Calculated properties

Q: What does PBEsol give for ZrHfNi₄Si₄ (Cmmm, no. 65) (+1% uniaxial strain along [010], other dimensions held)?
A: The DOS within ~0.2 eV of EF is 0.553 states/eV per atom, the E_strain is 1.179 meV/atom and the uniaxial stress (+ tensile, − compressive) is 2.904 GPa.

Task: estimate the r2SCAN result for Ti₃Hf (P4/mmm, no. 123) (+6.75% shear strain between [110] and [001]).
Answer: DOS within ~0.2 eV of EF 1.573 states/eV per atom, E_strain 17.18 meV/atom and shear component of the stress tensor 4.330 GPa

Task: estimate the PET-OMat-S (machine-learned potential) result for GeSc₂Te₄ (I4̄m2, no. 119) (remark: without LO-TO splitting).
Answer: ω_max(Γ) 217 cm-1

Task: estimate the rVV10 result for AlB₅P₆ (P6̄2m, no. 189).
Answer: ΔHf 0.03 eV/atom